| compound | symmetry | case | functional | remark | result |
|---|---|---|---|---|---|
| wurtzite AlN | P63mc | Hf on Al's site next to Si on Al's site, in its lowest form at each charge | DFT-r2SCAN | not checked against measurements | lowest principal value of the force dipole tensor at defect charge q = +1, Fermi level at the top of the valence band (positive when it dilates the crystal) 3.3 eV; P2 (principal elastic dipole components ordered P1 ≤ P2 ≤ P3, positive = expansive), q = +1, EF = E_VBM 8.6 eV; highest principal component of the elastic dipole tensor, P_max (charge state +1, Fermi level at the valence band maximum, positive for expansion of the host) 9.9 eV |
| beta-Ga₂O₃ | C2/m, #12 | substitutional Re impurity at the Ga site, charge +3, spin 1/2, on the Ga site with 6 O at a mean 2.00 Å, about Cs symmetry, nucleus: Ga with 6 O at 1.89 to 2.16 Å, 3.17 Å from the atom with the most spin, mean of 2 alike | r²SCAN on HSE06 geometries | - | ⁶⁹Ga quadrupole coupling constant 17.7 MHz; local spin population from Voronoi analysis 0.014 electrons |
| amorphous In-Ga-Zn oxide (In:Ga:Zn = 3:1:1) | - | In atom (bonded to 5 O and 1 H; to 6 O without the defect; 1.97 Å from the defect) at an O vacancy with one H 3.6 Å away (charge -1; as H on metal; the missing O was bonded to 3 In; the metals nearest to the vacant site are Ga at 1.7 Å, In at 1.7 Å, In at 2.3 Å, In at 3.1 Å and In at 3.1 Å) | LAK on r²SCAN geometries | such values missed their lab check, which had only other elements; a learned potential made the glass; it may ionize in a larger cell; metals trap two of the electrons, and in HSE06 such forms are almost never as stable as charge +1 | C_Q(¹¹⁵In) -262 MHz |
| Tc + Re system (two neutral atoms in free space) | - | head-on approach along the lowest potential curve found, at the stated c.m. energy | scalar-relativistic Hartree-Fock | not checked against measurements; lacks spin-orbit coupling, which matters here | apsis of the collision at 10 eV 1.682 Å; apsis of the collision at 30 eV 1.414 Å; apsis of the collision at 100 eV 1.166 Å |